{"compound": "SnBa₂O₂S₂", "space_group": "P2₁/m", "method": "r2SCAN meta-GGA", "average Sn-site bond length (2 nearest neighbors) [angstrom]": 1.992}